- clean buckled-dimer Ge(100)-p(2×2), reaction WF5* → WF4* + F* (further dissociation; following WF6 → WF5* + F*; the grafted W is bonded to one Ge of the surface), 1.28 nm² supercell: transition-state theory on HSE06-D3(BJ)//r2SCAN+rVV10 (remark: not checked against measurements) log10 of the rate constant in s⁻¹ at 100 °C 1.7, log10 of the rate constant in s⁻¹ at 200 °C 4.0, log10 of the rate constant in s⁻¹ at 300 °C 5.5, log10 of the rate constant in s⁻¹ at 400 °C 6.5
- α-cristobalite SiO2(101) with 4.9 single silanols per nm², reaction O-InMe2* + H → O-InMe* + CH4 (ligand's removal by a hydrogen atom; following O-H* + InMe3 → O-InMe2* + CH4; the grafted In is bonded to one O and one OH of the surface), 1.63 nm² cell: transition-state theory on HSE06-D3(BJ)//r2SCAN+rVV10 (remark: not checked against measurements; a lower path may exist; an electron probably moves, or a bond changes, on adsorption; the surface has already gained unpaired spins) log10 of the rate constant (s⁻¹) for reaction from the adsorbed state at 100 °C 10.4, log10 of the rate constant (s⁻¹) for reaction from the adsorbed state at 200 °C 10.8, log10 of the rate constant (s⁻¹) for reaction from the adsorbed state at 300 °C 11.1, log10 of the rate constant (s⁻¹) for reaction from the adsorbed state at 400 °C 11.3
- β-Si3N4(10-10) with 4.5 NH2 and 4.5 NH per nm², etch step (*N)2SiF2 + HF(g) + H2O(g) → (*N)SiF3 + *NH + H2O(g) (HF breaking the Si-N back bond, with H2O as the proton's relay; once the site has reacted with 1 HF), 1.32 nm² cell: transition-state theory on r2SCAN+rVV10 (remark: this method missed its lab check on barriers; a lower path may exist) log10 of the rate constant in s⁻¹ for reaction from the adsorbed state at 25 °C -23.6, log10 of the rate constant in s⁻¹ for reaction from the adsorbed state at 250 °C -8.0, log10 of the rate constant in s⁻¹ for reaction from the adsorbed state at 600 °C 0.4
- otherwise adsorbate-free InN(10-10) surface, reaction Al(CH3)2* → AlCH3* + CH3* (decomposition of an adsorbed fragment; the group's CH3 moves to a surface In atom that is three or more bonds from its site, and its Al atom bonds to a surface N atom that is two bonds from its site) at two bonded surface atoms (In-H and N-Al(CH3)2), 1.61 nm² supercell: transition-state theory on r2SCAN+rVV10 (remark: this method missed its lab check on barriers) log10 of the rate constant in s⁻¹ from an intermediate at 400 °C 11.4, log10 of the rate constant in s⁻¹ from an intermediate at 550 °C 11.6, log10 of the rate constant in s⁻¹ from an intermediate at 700 °C 11.8